1. Mo(110) surface reaction step MoOCl3(s) + BH2(s) → MoOCl2(s) + BH2Cl(s), with (s) denoting an adsorbed surface species: optB88-vdW//rev-vdW-DF2 (remark: the same calculation in rev-vdW-DF2 missed its lab check; only an estimate, as no saddle converged) E_a relative to separately adsorbed reactants 1.08 eV
2. CH3CHC(O)CHC* + O* -> CH2CHC(O)CHC* + OH* on Ru (0001): r2SCAN+rVV10//rev-vdW-DF2 (remark: the same calculation in rev-vdW-DF2 missed its lab check) E_a relative to separately adsorbed reactants 1.62 eV
3. Langmuir–Hinshelwood step acac(a) + N2H4(a) → Hacac(a) + NH2NH(a) over Rh(211), Hacac: acetylacetone (enol), acac: acetylacetonate: optB88-vdW//rev-vdW-DF2 (remark: the same calculation in rev-vdW-DF2 missed its lab check; a lower minimum lies just before the saddle) E_a relative to separately adsorbed reactants 0.44 eV
4. CH3CHC(O)CHCHCHCH* + O* -> CH3CHC(O)CHCHCHC* + OH* on Ir (111): r2SCAN+rVV10//rev-vdW-DF2 (remark: the same calculation in rev-vdW-DF2 missed its lab check) E_a relative to separately adsorbed reactants 1.48 eV